Calculated properties

According to r2SCAN+rVV10, Ba3FeUS6 (R-3c) (at 600 K) has a phonon frequency at which cumulative κ_lat reaches 50% of the total of 34 cm⁻¹ and a phonon frequency at which cumulative κ_lat reaches 90% of the total of 108 cm⁻¹. According to r2SCAN+rVV10, BaSr5S6 (C2/m) (at 600 K) has a phonon frequency at which cumulative κ_lat reaches 50% of the total of 47 cm⁻¹ and a phonon frequency at which cumulative κ_lat reaches 90% of the total of 128 cm⁻¹. At the r2SCAN+rVV10 level, Cu2HgSiTe3Se (Cm) (at 300 K) shows a phonon frequency at which cumulative κ_lat reaches 50% of the total of 22 cm⁻¹ and a phonon frequency at which cumulative κ_lat reaches 90% of the total of 77 cm⁻¹. At the r²SCAN level, Ca2Si (Fm-3m) (at 600 K) shows a phonon frequency at which cumulative κ_lat reaches 50% of the total of 89 cm⁻¹ and a phonon frequency at which cumulative κ_lat reaches 90% of the total of 170 cm⁻¹. According to r²SCAN, Y2Pd2O7 (Fd-3m) (at 600 K) has a phonon frequency at which cumulative κ_lat reaches 50% of the total of 61 cm⁻¹ and a phonon frequency at which cumulative κ_lat reaches 90% of the total of 182 cm⁻¹. According to r²SCAN, CaTa2O6 (C2/m) (at 600 K) has a phonon frequency at which cumulative κ_lat reaches 50% of the total of 67 cm⁻¹ and a phonon frequency at which cumulative κ_lat reaches 90% of the total of 351 cm⁻¹. At the r2SCAN+rVV10 level, Zn2Sn2Sb3As (C2) (at 300 K) shows a phonon frequency at which cumulative κ_lat reaches 50% of the total of 32 cm⁻¹ and a phonon frequency at which cumulative κ_lat reaches 90% of the total of 76 cm⁻¹. According to r²SCAN, LiYSiO4 (P21/c) (at 600 K) has a phonon frequency at which cumulative κ_lat reaches 50% of the total of 75 cm⁻¹ and a phonon frequency at which cumulative κ_lat reaches 90% of the total of 195 cm⁻¹. According to r²SCAN, gamma-Mg2SiO4 (at 600 K) has a phonon frequency at which cumulative κ_lat reaches 50% of the total of 148 cm⁻¹ and a phonon frequency at which cumulative κ_lat reaches 90% of the total of 353 cm⁻¹. According to r²SCAN, perrierite-type Sr4Ti5Si4O22 (C2/m) (at 300 K) has a phonon frequency at which cumulative κ_lat reaches 50% of the total of 69 cm⁻¹ and a phonon frequency at which cumulative κ_lat reaches 90% of the total of 294 cm⁻¹. At the r2SCAN+U level, BiMn(BO3)2 (P-1) (at 600 K) shows a phonon frequency at which cumulative κ_lat reaches 50% of the total of 65 cm⁻¹ and a phonon frequency at which cumulative κ_lat reaches 90% of the total of 378 cm⁻¹. According to r²SCAN, Sr2GaTaO6 (C2/m) (at 600 K) has a phonon frequency at which cumulative κ_lat reaches 50% of the total of 142 cm⁻¹ and a phonon frequency at which cumulative κ_lat reaches 90% of the total of 386 cm⁻¹. At the r²SCAN level, AlB2-type MnB2 (at 600 K) shows a phonon frequency at which cumulative κ_lat reaches 50% of the total of 143 cm⁻¹ and a phonon frequency at which cumulative κ_lat reaches 90% of the total of 552 cm⁻¹. At the r2SCAN+rVV10 level, CrPS4 (C2/m) (at 600 K) shows a phonon frequency at which cumulative κ_lat reaches 50% of the total of 54 cm⁻¹ and a phonon frequency at which cumulative κ_lat reaches 90% of the total of 151 cm⁻¹. According to r2SCAN+rVV10, Mn2Ga2S5 (P-3m1) (at 300 K) has a phonon frequency at which cumulative κ_lat reaches 50% of the total of 52 cm⁻¹ and a phonon frequency at which cumulative κ_lat reaches 90% of the total of 123 cm⁻¹. At the r²SCAN level, monazite PrPO4 (at 300 K) shows a phonon frequency at which cumulative κ_lat reaches 50% of the total of 63 cm⁻¹ and a phonon frequency at which cumulative κ_lat reaches 90% of the total of 183 cm⁻¹.